Computed values

PET-OMat-S (machine-learned potential) predicts that trigonal Ge$_2$SbInS$_5$ (space group P3m1) (remark: doubtful: it includes the strain energy of another functional's geometry) has an E$_f$ of -0.3 eV per atom.
MACE-MPA-0 (machine-learned potential) predicts that trigonal InGa$_2$Bi$_3$ (space group P3m1) has an E$_f$ of 0.0 eV per atom.